r2SCAN run on Nd4Ni2PbSb3 (Amm2) (remark: 4f levels left out) finished: calculated bandgap energy = 0.00 eV
DD-r²SCANH run on β-cristobalite-like carbon dioxide finished: calculated bandgap energy = 12.04 eV
an optimally tuned hybrid with spin-orbit coupling run on YSF (yttrium sulfide fluoride) (P6_3mc) finished: calculated bandgap energy = 4.35 eV
r²SCAN+rVV10 run on RbCu2Si (R-3m) finished: calculated bandgap energy = 0.00 eV